DFT results

At the DFT-r2SCAN level, the (010) surface of ordered In0.4Ga0.6As0.2Sb0.8 [#44] (4.4 Å film) shows a conduction band minimum below the vacuum level of 4.18 eV. At the DFT-HSE06 level, the point defect In_Zn in Zn2Ru2YC [#123] (25% In) shows a density of states within about 0.4 eV of the Fermi energy of 0.287 states/eV per atom. At the DFT-r2SCAN level, the (010) surface of ordered Ga0.4Al0.6P0.8As0.2 [#44] (7.8 Å film) shows a conduction band minimum below the vacuum level of 4.18 eV. According to v2-sregTM, the (11-20) surface of Ba2AgAuAs2 [P-6m2] (4.5 Å film) has an ionisation energy of 3.33 eV. At the DFT-r2SCAN level, the point defect Sb_Sn (site 3 of 3) in Sn3Ge4 [#2] (1 in 12) (remark: doubtful) shows a substitution energy of 0.59 eV. At the DFT (LDA) level, a sheet of ZrS2Br2 [C2/m] (1 layer) shows an ionisation energy of 6.17 eV. According to DFT-HSE06, a neutral P-on-Cd antisite in LaAgCdP2 [P3m1] (30-atom cell) has a theoretical largest eigenvalue gap in the neighborhood of the Fermi level of 0.397 eV and a theoretical energy of the lowest unoccupied state relative to the highest occupied state of 0.000 eV. At the DFT-HSE06 level, the (100) surface of Ga5PSb4 [Imm2] (6.3 Å film) shows an ionisation energy of 5.13 eV.